{"formula": "otherwise H-covered Si(001)-2×1 with rebonded SB steps", "case": "reaction SiH2Cl2(g) → SiHCl2* + H* (dissociative adsorption) at two neighbouring rebonded atoms at a step's foot (bare Si and bare Si), 4.73 nm² cell", "xc": "rev-vdW-DF2//r²SCAN+rVV10", "remark": "not checked against measurements", "adsorption energy of the reactant before it reacts (negative values mean binding) [eV]": -0.40, "E(product) − E(separated reactants) [eV]": -2.66}